Calculated properties

LAK + defect scattering theory predicts that a pair made of an Al vacancy defect and interstitial O (Vac_Al–Oᵢ) in Ru₂Al₃ in I4/mmm (V_Al on the 2a site) (remark: not checked against measurements; only metastable, as the same atoms are lower as a pair) has an average residual resistivity per at.% over crystal directions, dilute limit of 55.3 μΩ cm per at.%. PBEsol + defect scattering theory gives interstitial C next to a vacancy of Al in Al2Ti in Cmmm (vacancy on the 4j Al site, with the a axis shorter than b) (remark: not checked against measurements) an average residual resistivity per at.% over crystal directions, dilute limit of 30.6 μΩ cm per at.%.